Simulation summary

| formula | system | method | remark | result |
|---|---|---|---|---|
| CH4 adsorbed on amorphous Si2N2O with 1.7 NH2, 3.4 OH and 3.4 NH per nm² | coverage 0.85 per nm², intact | r²SCAN+rVV10 | one small patch, and a learned potential made the glass; the surface is metastable, as it has a lower form | surface deformation energy 0.00 eV; deformation energy of the adsorbate 0.00 eV; adsorbate-surface interaction energy relative to the deformed fragments -0.20 eV; E$_{ads}$,nl (nonlocal dispersion part of the adsorption energy) -0.11 eV; zero-point energy change upon adsorption (ΔZPE) 0.03 eV; harmonic wavenumber of the highest-frequency adsorbate mode 3136 cm^-1 |
| NH$_{3}$ on F/H-terminated AlN(10$\bar{1}$0) (one F atop every surface Al, one H atop every surface N) | 1.08 intact molecules per nm² | r²SCAN+rVV10 | - | surface deformation energy 0.11 eV; deformation energy of the adsorbate 0.00 eV; adsorbate-surface interaction energy relative to the deformed fragments -0.78 eV; E$_{ads}$,nl (nonlocal dispersion part of the adsorption energy) -0.12 eV; zero-point energy change upon adsorption (ΔZPE) 0.08 eV; harmonic wavenumber of the highest-frequency adsorbate mode 3575 cm^-1 |
| TaCl$_{5}$ adsorbed on the hydroxylated (0001) surface of α-Al$_{2}$O$_{3}$, with 15.3 bridging OH groups per nm² | 0.73 intact molecules per nm² | r²SCAN+rVV10 | a bond of the surface opens | surface deformation energy 2.06 eV; deformation energy of the adsorbate 1.26 eV; adsorbate-surface interaction energy relative to the deformed fragments -4.73 eV; E$_{ads}$,nl (nonlocal dispersion part of the adsorption energy) -0.50 eV; zero-point energy change upon adsorption (ΔZPE) 0.02 eV; harmonic wavenumber of the highest-frequency adsorbate mode 468 cm^-1 |
| SF6 adsorbed on bare bixbyite In2O3(111) | coverage 0.56 per nm², intact | r²SCAN+rVV10 | - | surface deformation energy 0.00 eV; deformation energy of the adsorbate 0.02 eV; adsorbate-surface interaction energy relative to the deformed fragments -0.46 eV; E$_{ads}$,nl (nonlocal dispersion part of the adsorption energy) -0.27 eV |
| HfCl$_{4}$ adsorbed on hydroxylated m-HfO$_{2}$($\bar{1}$11), 2.3 terminal + 2.3 bridging OH nm⁻² | 0.76 intact molecules per nm² | r²SCAN+rVV10 | partly dissociated, with a bond stretched by over 18%; at best metastable, as a reacted form is lower in r2SCAN+rVV10; a bond of the surface opens | surface deformation energy 2.78 eV; deformation energy of the adsorbate 3.35 eV; adsorbate-surface interaction energy relative to the deformed fragments -9.31 eV; E$_{ads}$,nl (nonlocal dispersion part of the adsorption energy) -0.61 eV; zero-point energy change upon adsorption (ΔZPE) 0.03 eV; harmonic wavenumber of the highest-frequency adsorbate mode 359 cm^-1 |
| AlCl₃ adsorbed on hydroxylated α-quartz SiO₂(0001) with 9.7 geminal OH groups per nm² | coverage 0.70 per nm², intact | r²SCAN+rVV10 | - | surface deformation energy 0.57 eV; deformation energy of the adsorbate 0.38 eV; adsorbate-surface interaction energy relative to the deformed fragments -2.62 eV; E$_{ads}$,nl (nonlocal dispersion part of the adsorption energy) -0.29 eV; zero-point energy change upon adsorption (ΔZPE) 0.03 eV; harmonic wavenumber of the highest-frequency adsorbate mode 572 cm^-1 |
| fluorinated wz-ZnO(10$\bar{1}$0) (11.9 F/nm²) with adsorbed C$_{2}$H$_{6}$ | 0.75 intact molecules per nm² | r²SCAN+rVV10 | the surface is metastable, as it has a lower form | surface deformation energy 0.01 eV; deformation energy of the adsorbate 0.00 eV; adsorbate-surface interaction energy relative to the deformed fragments -0.31 eV; E$_{ads}$,nl (nonlocal dispersion part of the adsorption energy) -0.19 eV |
| SiBr4 adsorbed on β-Si3N4(0001) with 6.0 NH2 and 6.0 NH per nm² | coverage 0.67 per nm², intact | r²SCAN+rVV10 | - | surface deformation energy 0.00 eV; deformation energy of the adsorbate 0.00 eV; adsorbate-surface interaction energy relative to the deformed fragments -0.43 eV; E$_{ads}$,nl (nonlocal dispersion part of the adsorption energy) -0.32 eV; zero-point energy change upon adsorption (ΔZPE) 0.01 eV; harmonic wavenumber of the highest-frequency adsorbate mode 484 cm^-1 |